* β-V2O5, Ag-on-vanadium substitution (4-fold site), 1-in-8 replacement: HISS computed widest gap near the Fermi level 2.758 eV, computed gap between filled and empty levels 2.758 eV [experiment: undoped V2O5 (Pmmn): band gap = 2.2 eV (indirect)]
* SrAg2S2 (space group I4_1/amd), neutral missing Sr atom, calculated in a cell of 30 atoms: DD-r²SCANH computed widest gap near the Fermi level 2.696 eV
* Sr3NiPtO6 (space group R-3c): PBEsol (remark: doubtful) computed widest gap near the Fermi level 1.025 eV
* NbVO5 (space group C2): DD-r²SCANH computed widest gap near the Fermi level 3.803 eV, computed gap between filled and empty levels 3.803 eV
* stannite Cu2HgSnSe4: HSEsol computed widest gap near the Fermi level 0.325 eV, computed gap between filled and empty levels 0.325 eV [experiment: band gap = 0.17 eV (stannite, 300 K, direct)]
* ordered AlP0.6As0.4 (space group C2), neutral missing As atom, calculated in a cell of 30 atoms: DD-r²SCANH (remark: doubtful) computed widest gap near the Fermi level 1.014 eV
* černýite (Cu2CdSnS4), Gd-on-Cd substitution, 1-in-4 replacement: HISS computed widest gap near the Fermi level 1.204 eV, computed gap between filled and empty levels 0.000 eV [experiment: undoped Cu2CdSnS4 (stannite, I-42m): band gap = 1.24 eV (300 K, direct, average or recommended value)]
* In2Ga2Se3Te (space group P1): LDA computed widest gap near the Fermi level 0.281 eV, computed gap between filled and empty levels 0.281 eV
* BaGa2O4 (space group Ama2): DD-r²SCANH computed widest gap near the Fermi level 6.332 eV, computed gap between filled and empty levels 6.332 eV
* SnPt2S2Se4 (space group P3m1), neutral Se vacancy (site 4 of 4), 36-atom cell: r²SCANh computed widest gap near the Fermi level 0.410 eV, computed gap between filled and empty levels 0.410 eV
* Ag3NO3Se (space group R3c), Sn substituting for N, 1 in 4: PBEsol+D3(BJ) computed widest gap near the Fermi level 0.207 eV, computed gap between filled and empty levels 0.000 eV
* MoOCl3 (space group P2_1/c), neutral missing Cl atom (site 2 of 3), calculated in a cell of 40 atoms: HSE12 computed widest gap near the Fermi level 2.305 eV, computed gap between filled and empty levels 2.305 eV, net spin moment of the cell 7 μB, largest spin moment on one atom 0.763 μB